HSE06 on r²SCAN geometries gives a Zn atom (bonded to 4 O; 3.65 Å from the defect) at an O vacancy holding one H (charge +1; as H on metal; the missing O was bonded to 2 Ga and 1 Zn; nearest metals Ga at 1.8 Å, Zn at 1.9 Å, Zn at 2.5 Å, Ga at 3.2 Å and Zn at 3.6 Å) in amorphous Ga-Zn oxide (Ga:Zn = 1:2) (remark: such values missed their lab check; a learned potential made the glass; includes a lasting rearrangement of the glass) a ⁶⁷Zn quadrupole coupling constant (C_Q) of 29.2 MHz.
r²SCAN gives a Zn atom (bonded to 4 O; 3.93 Å from the defect) at interstitial H (charge -1; as a hydroxyl; nearest metals Ga at 2.5 Å, Ga at 2.6 Å, Ga at 2.6 Å, Ga at 2.6 Å and In at 2.6 Å) in amorphous In-Ga-Zn oxide (In:Ga:Zn = 1:2:1) (remark: such values missed their lab check; a learned potential made the glass; metals trap two of the electrons, and in HSE06 such forms are almost never as stable as charge +1) a ⁶⁷Zn quadrupole coupling constant (C_Q) of -22.1 MHz and a ηQ of 0.51.
r²SCAN gives a Zn atom (bonded to 3 O; to 4 O without the defect; 3.02 Å from the defect) at an O vacancy (charge 0; the missing O was bonded to 1 In, 1 Ga and 1 Zn; nearest metals Ga at 1.5 Å, In at 1.9 Å, Zn at 3.0 Å, Zn at 3.4 Å and Zn at 3.7 Å) in a-InGaZnO4 at a low density of 5.24 g/cm³ (remark: such values missed their lab check; a learned potential made the glass) a ⁶⁷Zn quadrupole coupling constant (C_Q) of 48.0 MHz and a ηQ of 0.54.
LAK on r²SCAN geometries predicts that a Zn atom (bonded to 4 O; 3.13 Å from the defect) at interstitial H (charge -1; as H on metal; nearest metals Zn at 1.7 Å, Zn at 1.9 Å, Zn at 2.3 Å, Zn at 2.6 Å and Zn at 3.1 Å) in amorphous In-Zn mixed oxide with a molar In-to-Zn ratio of 1:5 (remark: such values missed their lab check; a learned potential made the glass; usually not the lowest form at this charge) has a ⁶⁷Zn quadrupole coupling constant (C_Q) of 28.0 MHz.
HSE06 on r²SCAN geometries gives a Zn atom (bonded to 5 O; 3.81 Å from the defect) at an O vacancy holding one H (charge +1; as H on metal; the missing O was bonded to 1 In, 1 Ga and 2 Zn; nearest metals Ga at 1.9 Å, Zn at 2.0 Å, Zn at 2.4 Å, In at 2.8 Å and Zn at 3.6 Å) in amorphous oxide with a metal composition of In:Ga:Zn = 1:3:6 (remark: such values missed their lab check; a learned potential made the glass; the sign means little, as η is near 1) a ⁶⁷Zn quadrupole coupling constant (C_Q) of 8.4 MHz.
LAK on r²SCAN geometries gives a Zn atom (bonded to 4 O at 1.97 to 2.11 Å) in amorphous oxide with a metal composition of In:Ga:Zn = 2:1:1 (non-defective cell, melt-quench realization 3) (remark: such values missed their lab check; a learned potential made the glass) a ⁶⁷Zn quadrupole coupling constant (C_Q) of 13.4 MHz.
LAK on r²SCAN geometries gives a Zn atom (bonded to 4 O at 1.94 to 2.07 Å) in amorphous In-Ga-Zn oxide (In:Ga:Zn = 5:1:6) (defect-free, quenched sample 2) (remark: such values missed their lab check; a learned potential made the glass) a ⁶⁷Zn quadrupole coupling constant (C_Q) of 34.6 MHz.
HSE06 on r²SCAN geometries predicts that a Zn atom (bonded to 4 O; 3.83 Å from the defect) at an O vacancy (charge +2; the missing O was bonded to 1 In, 1 Ga and 2 Zn; nearest metals Zn at 2.6 Å, Zn at 2.9 Å, Ga at 3.1 Å, In at 3.1 Å and In at 3.4 Å) in amorphous In-Ga-Zn oxide (In:Ga:Zn = 3:1:2) (remark: such values missed their lab check; a learned potential made the glass; includes a lasting rearrangement of the glass) has a ⁶⁷Zn quadrupole coupling constant (C_Q) of -16.2 MHz.
r²SCAN predicts that a Zn atom (bonded to 4 O at 1.89 to 2.08 Å) in amorphous In-Zn mixed oxide with a molar In-to-Zn ratio of 5:1 (non-defective cell, melt-quench realization 1) (remark: such values missed their lab check; a learned potential made the glass) has a ⁶⁷Zn quadrupole coupling constant (C_Q) of -17.1 MHz and a ηQ of 0.52.
r²SCAN predicts that a Zn atom (bonded to 4 O; 2.86 Å from the defect) at an O vacancy holding one H (charge -1; as H on metal; the missing O was bonded to 4 Zn; nearest metals Zn at 1.5 Å, Zn at 1.7 Å, In at 2.1 Å, Zn at 2.7 Å and Zn at 3.3 Å) in amorphous oxide with a metal composition of In:Ga:Zn = 1:1:4 (remark: such values missed their lab check; a learned potential made the glass; it may ionize in a larger cell; metals trap two of the electrons, and in HSE06 such forms are almost never as stable as charge +1; the sign means little, as η is near 1) has a ⁶⁷Zn quadrupole coupling constant (C_Q) of 23.8 MHz and a ηQ of 0.93.
LAK on r²SCAN geometries gives a Zn atom (bonded to 4 O; 2.64 Å from the defect) at interstitial H (charge -1; as H on metal; nearest metals Zn at 1.6 Å, In at 2.1 Å, In at 2.3 Å, Zn at 2.6 Å and Zn at 3.1 Å) in amorphous In-Zn oxide (In:Zn = 1:1) (remark: such values missed their lab check; a learned potential made the glass; usually not the lowest form at this charge; includes a lasting rearrangement of the glass) a ⁶⁷Zn quadrupole coupling constant (C_Q) of 18.3 MHz.
r²SCAN predicts that a Zn atom (bonded to 4 O; 3.89 Å from the defect) at an O vacancy (charge 0; the missing O was bonded to 2 In, 1 Ga and 1 Zn; nearest metals In at 1.6 Å, In at 2.0 Å, Zn at 2.5 Å, Ga at 2.8 Å and Zn at 3.6 Å) in amorphous oxide with a metal composition of In:Ga:Zn = 5:1:3 (remark: such values missed their lab check; a learned potential made the glass) has a ⁶⁷Zn quadrupole coupling constant (C_Q) of 16.3 MHz and a ηQ of 0.83.
HSE06 on r²SCAN geometries gives a Zn atom (bonded to 4 O; 3.48 Å from the defect) at an O vacancy (charge 0; the missing O was bonded to 1 In and 2 Ga; nearest metals In at 1.4 Å, Ga at 2.0 Å, Ga at 2.5 Å, Zn at 3.5 Å and Ga at 3.5 Å) in amorphous oxide with a metal composition of In:Ga:Zn = 2:3:1 (remark: such values missed their lab check; a learned potential made the glass) a ⁶⁷Zn quadrupole coupling constant (C_Q) of 28.2 MHz.
LAK on r²SCAN geometries gives a Zn atom (neighbours O at 1.90, 1.97, 1.99 and 2.02 Å; nearest metal Zn at 2.78 Å; 2.25 Å from the defect) at an O vacancy (charge +2; the missing O was bonded to 3 In and 1 Zn; nearest metals In at 2.1 Å, In at 2.2 Å, Zn at 2.3 Å, In at 2.7 Å and Zn at 3.2 Å) in amorphous In-Zn mixed oxide with a molar In-to-Zn ratio of 2:1 (remark: such values missed their lab check; a learned potential made the glass; includes a lasting rearrangement of the glass) a ⁶⁷Zn quadrupole coupling constant (C_Q) of -13.5 MHz and a ηQ of 0.87.
LAK on r²SCAN geometries gives a Zn atom (bonded to 4 O at 1.92 to 2.10 Å) in amorphous In-Zn oxide (In:Zn = 1:2) (defect-free, quenched sample 2) (remark: such values missed their lab check; a learned potential made the glass) a ⁶⁷Zn quadrupole coupling constant (C_Q) of 25.2 MHz.
HSE06 on r²SCAN geometries gives a Zn atom (bonded to 4 O at 1.89 to 2.16 Å) in amorphous oxide with a metal composition of In:Ga:Zn = 2:1:3 (non-defective cell, melt-quench realization 1) (remark: such values missed their lab check; a learned potential made the glass) a ⁶⁷Zn quadrupole coupling constant (C_Q) of 34.6 MHz.
r²SCAN gives a Zn atom (bonded to 4 O; 2.66 Å from the defect) at interstitial H (charge +1; as a hydroxyl; nearest metals Zn at 2.3 Å, In at 2.5 Å, Zn at 2.7 Å, Zn at 2.7 Å and Zn at 2.8 Å) in amorphous In-Zn mixed oxide with a molar In-to-Zn ratio of 1:3 (remark: such values missed their lab check; a learned potential made the glass; includes a lasting rearrangement of the glass; the sign means little, as η is near 1) a ⁶⁷Zn quadrupole coupling constant (C_Q) of -18.5 MHz and a ηQ of 0.95.
r²SCAN predicts that a Zn atom (bonded to 4 O; 3.92 Å from the defect) at an O vacancy (charge +2; the missing O was bonded to 3 In and 1 Ga; nearest metals Ga at 2.1 Å, In at 2.5 Å, In at 2.5 Å, In at 2.7 Å and In at 3.3 Å) in amorphous oxide with a metal composition of In:Ga:Zn = 3:1:1 (remark: such values missed their lab check; a learned potential made the glass) has a ⁶⁷Zn quadrupole coupling constant (C_Q) of -34.6 MHz and a ηQ of 0.36.
HSE06 on r²SCAN geometries gives a Zn atom (bonded to 4 O; 3.87 Å from the defect) at interstitial H (charge -1; as a hydroxyl; nearest metals Ga at 2.4 Å, Zn at 2.4 Å, Zn at 2.7 Å, Zn at 3.1 Å and Zn at 3.2 Å) in amorphous Ga-Zn oxide (Ga:Zn = 1:1) (remark: such values missed their lab check; a learned potential made the glass; metals trap two of the electrons, and in HSE06 such forms are almost never as stable as charge +1; includes a lasting rearrangement of the glass; the sign means little, as η is near 1) a ⁶⁷Zn quadrupole coupling constant (C_Q) of -11.4 MHz.
r²SCAN with semicore states gives a Zn atom (bonded to 4 O at 1.83 to 2.21 Å) in amorphous oxide with a metal composition of In:Ga:Zn = 1:1:2 (non-defective cell, melt-quench realization 1) (remark: such values missed their lab check; a learned potential made the glass) a ⁶⁷Zn quadrupole coupling constant (C_Q) of -35.9 MHz.
r²SCAN predicts that a Zn atom (bonded to 4 O; to 5 O without the defect; 3.18 Å from the defect) at an O vacancy holding two H (charge +2; as one H on metal and a hydroxyl; the missing O was bonded to 2 In and 1 Zn; nearest metals In at 1.9 Å, Zn at 2.3 Å, In at 2.6 Å, Ga at 2.9 Å and Ga at 3.3 Å) in amorphous In-Ga-Zn oxide (In:Ga:Zn = 3:2:1) (remark: such values missed their lab check; a learned potential made the glass) has a ⁶⁷Zn quadrupole coupling constant (C_Q) of 12.4 MHz and a ηQ of 0.81.
r²SCAN gives a Zn atom (bonded to 3 O and 1 H; to 4 O without the defect; 2.13 Å from the defect) at an O vacancy holding one H (charge -1; as H on metal; the missing O was bonded to 1 In, 1 Ga and 1 Zn; nearest metals Zn at 1.8 Å, In at 1.8 Å, In at 2.8 Å, In at 2.9 Å and Ga at 3.1 Å) in amorphous oxide with a metal composition of In:Ga:Zn = 4:2:3 (remark: such values missed their lab check; a learned potential made the glass; metals trap two of the electrons, and in HSE06 such forms are almost never as stable as charge +1) a ⁶⁷Zn quadrupole coupling constant (C_Q) of -46.3 MHz and a ηQ of 0.68.
LAK on r²SCAN geometries gives a Zn atom (bonded to 4 O; 3.60 Å from the defect) at interstitial H (charge -1; as H on metal; nearest metals In at 1.7 Å, Ga at 2.5 Å, Ga at 2.6 Å, Zn at 3.2 Å and Ga at 3.3 Å) in amorphous In-Ga-Zn oxide (In:Ga:Zn = 2:2:1) (remark: such values missed their lab check; a learned potential made the glass; usually not the lowest form at this charge; includes a lasting rearrangement of the glass) a ⁶⁷Zn quadrupole coupling constant (C_Q) of -14.4 MHz.
LAK on r²SCAN geometries gives a Zn atom (bonded to 3 O; to 4 O without the defect; 1.96 Å from the defect) at an O vacancy (charge 0; the missing O was bonded to 4 Zn; nearest metals Zn at 1.5 Å, Zn at 1.7 Å, Zn at 2.0 Å, Zn at 2.1 Å and Zn at 2.8 Å) in amorphous Ga-Zn oxide (Ga:Zn = 1:5) (remark: such values missed their lab check; a learned potential made the glass) a ⁶⁷Zn quadrupole coupling constant (C_Q) of 24.1 MHz.
r²SCAN predicts that a Zn atom (bonded to 4 O; 2.72 Å from the defect) at an O vacancy (charge +2; the missing O was bonded to 2 In and 2 Zn; nearest metals In at 2.4 Å, Zn at 2.7 Å, In at 2.8 Å, Zn at 3.2 Å and In at 3.6 Å) in amorphous oxide with a metal composition of In:Ga:Zn = 2:1:2 (remark: such values missed their lab check; a learned potential made the glass; includes a lasting rearrangement of the glass) has a ⁶⁷Zn quadrupole coupling constant (C_Q) of -33.5 MHz and a ηQ of 0.69.